Calculated properties

1. ZrSiO4 (zirconium orthosilicate) in P321: DFT (PBE) calculated band gap 4.7 eV; vs expt.: ZrSiO4 (body-centred tetragonal, I41/amd): band gap 6.5 eV (approximate)
2. C1 In2 S1 in R3m: DFT (PBE) volume 21 Å³/atom